Simulation summary

rhombohedral Ba3La4O9 (space group #146), yttrium substitutional on lanthanum (site 4 of 4), 1 in 8 by MACE-MPA-0 (machine-learned potential) -> ΔE_sub -0.53 eV
α′-Ga2S3 (space group #9), tantalum substitutional on gallium (site 2 of 2), 1 in 12 by r2SCAN -> ΔE_sub 1.37 eV
GeSbTe3, Se substituting for Sb in a sheet, 1 in 8 by r2SCAN -> ΔE_sub 0.91 eV
trigonal TaSi2 (space group #151), scandium substitutional on tantalum, 1 in 9 by PBEsol -> ΔE_sub 0.06 eV
triclinic CuWO4, niobium substitutional on tungsten, 1 in 4 by PBEsol (remark: not the ground state; doubtful: two programs disagree under PBEsol) -> ΔE_sub -0.47 eV
rhombohedral SnSb2Te4 (space group #166), lutetium substitutional on antimony, 1 in 8 by rVV10 -> ΔE_sub -2.70 eV
stannite Cu2CdGeSe4 (space group I-42m), Pb substituting for Ge, 1 in 8 by r2SCAN+SOC (remark: doubtful: it includes the strain energy of another functional's geometry) -> ΔE_sub 0.52 eV
orthorhombic CuAlSTe (space group #24), chlorine substitutional on sulfur, 1 in 8 by HSE06 -> ΔE_sub 1.76 eV
monoclinic Sc5ZrRu6 (space group #12), yttrium substitutional on scandium (site 3 of 3), 1 in 10 by MACE-MPA-0 (machine-learned potential) -> ΔE_sub 0.70 eV
pyrochlore-type La2Zr2O7, manganese substitutional on zirconium, 1 in 8 by HSE06 -> ΔE_sub 6.33 eV
tetragonal Y3PdAg2 (space group #123), platinum substitutional on palladium, 1 in 4 by HSE06 (remark: doubtful: it includes the strain energy of another functional's geometry) -> ΔE_sub -0.76 eV
cubic AuInSn (space group #216), mercury substitutional on indium, 1 in 8 by PBEsol -> ΔE_sub 0.22 eV
hexagonal ZrNbAlC (space group #186), gallium substitutional on aluminum, 1 in 8 by r2SCAN+SOC -> ΔE_sub -0.15 eV
zinc blende HgS, arsenic substitutional on mercury, 1 in 27 by BEEF-vdW -> ΔE_sub 0.77 eV
monoclinic Ba5CrN5 (space group #12), arsenic substitutional on nitrogen (site 1 of 3), 1 in 20 by r2SCAN -> ΔE_sub -0.43 eV
spinel GeCu2O4 (space group #141), silicon substitutional on germanium, 1 in 4 by PET-OMat-S (machine-learned potential) -> ΔE_sub -3.10 eV